Compound	Functional	Remark	Result
amorphous Si0.5K0.29P0.21O1.67	r2SCAN+rVV10	a learned potential made the glass	harmonic heat capacity (100 K) 0.327 J/(g K); harmonic heat capacity (150 K) 0.460 J/(g K); harmonic heat capacity (200 K) 0.567 J/(g K); harmonic heat capacity (250 K) 0.655 J/(g K); harmonic heat capacity (300 K) 0.729 J/(g K); harmonic heat capacity (400 K) 0.841 J/(g K)
amorphous Ta0.57Al0.43O2.07	r2SCAN+rVV10	a learned potential made the glass	harmonic heat capacity (500 K) 0.446 J/(g K); harmonic heat capacity (600 K) 0.466 J/(g K)
amorphous Si0.71Al0.2Mg0.09O1.81	DFT (r2SCAN)	a learned potential made the glass	static dielectric constant 4.670
amorphous Co0.59Zr0.2Fe0.15B0.06	DFT (r2SCAN)	a learned potential made the glass	harmonic heat capacity (100 K) 0.227 J/(g K); harmonic heat capacity (150 K) 0.299 J/(g K); harmonic heat capacity (200 K) 0.335 J/(g K); harmonic heat capacity (250 K) 0.356 J/(g K); harmonic heat capacity (300 K) 0.369 J/(g K); harmonic heat capacity (400 K) 0.382 J/(g K)